Calculated properties

r2SCAN shifted to the HSE06 gap run on LiCa2Zn2P3 (P63/mmc) finished: refractive index at 589 nm (across c) = 3.21, refractive index at 589 nm (along c) = 3.29
r2SCAN+rVV10 shifted to the HSE06 gap run on Fr2CrS2 (#72) finished: refractive index at 589 nm (along a) = 2.12, refractive index at 589 nm (along b) = 2.20, refractive index at 589 nm (along c) = 2.24
r2SCAN shifted to the HSE06 gap run on Ca2AmNbO6 (#7) finished: refractive index at 589 nm (at 8° from c) = 2.03, refractive index at 589 nm (along b) = 2.03, refractive index at 589 nm (nearly perpendicular to the bc plane) = 2.06
r2SCAN shifted to the HSE06 gap run on PrSiBO5 (P31) finished: refractive index at 589 nm (across c) = 1.76, refractive index at 589 nm (along c) = 1.79
r2SCAN+rVV10 shifted to the HSE06 gap run on Na4PmTm3Te8 (R-3m) finished: refractive index at 589 nm (across c) = 3.06, refractive index at 589 nm (along c) = 2.74
r2SCAN shifted to the HSE06 gap run on BaAl2H8 (R-3m) finished: refractive index at 589 nm (across c) = 1.84, refractive index at 589 nm (along c) = 1.85
r2SCAN shifted to the HSE06 gap run on KScH2As2O8 (C2/c) finished: refractive index at 589 nm (at 13° from a) = 1.63, refractive index at 589 nm (along b) = 1.65, refractive index at 589 nm (at 33° from c) = 1.69
r2SCAN shifted to the HSE06 gap with spin–orbit coupling run on Tl2PbHgCl4 (#12) finished: refractive index at 589 nm (at 25° from c) = 2.35, refractive index at 589 nm (at 45° from a) = 2.60, refractive index at 589 nm (along b) = 2.61